Calculations on rhombohedral InSe (+1.5% uniaxial strain along [1-100]) with B3LYP yield a calculated band gap of 1.2 eV. Measurements on unstrained InSe (γ, R3m) find a band gap of 1.25 eV (single crystal, 298 K, PL peak energy, exfoliated multilayer flake about 20 nm thick, photoluminescence).
Calculations on ZrTa3Zn2 (Fmm2) with HSE06 yield a calculated band gap of 0.0 eV.
With DSH, we obtain for Al2SnSe (I-42d, tetragonal) (on the lattice of Al2SnTe) a calculated band gap of 0.9 eV.
Calculations on RbCuTe (P-6m2, hexagonal) with HSE06 yield a calculated band gap of 1.5 eV.
With BLYP+D3, we obtain for MgO (P42/mnm) (-0.5% uniaxial strain along [110]) a calculated band gap of 3.5 eV. As measured, unstrained MgO (phase not stated) has a band gap of 7.8 eV (bulk value, approximate).
With HSE12, we obtain for ordered In0.5Ga0.5S (R3m, rhombohedral) (-0.5% uniaxial strain along [0001]) a calculated band gap of 2.3 eV.
Calculations on LaCoAl5 (P4/mmm) (at 4.5 GPa) with N12-SX yield a calculated band gap of 0.0 eV.
With GW (G0W0 from HSE06), we obtain for Te2Se (R3m) (+2.4% biaxial strain in the (0001) plane) a calculated band gap of 0.5 eV.
With MS0, we obtain for NaLuPoTe (R3m, rhombohedral) (1 + 1 superlattice) a calculated band gap of 1.2 eV.
With N12-SX, we obtain for As4S3O (P1) (+3% biaxial strain in the (001) plane) a calculated band gap of 0.9 eV.
Calculations on TiAs2O6F2 (P-3) with BEEF-vdW yield a calculated band gap of 3.0 eV.
Calculations on HfTaZn (Ima2) with r2SCAN yield a calculated band gap of 0.0 eV.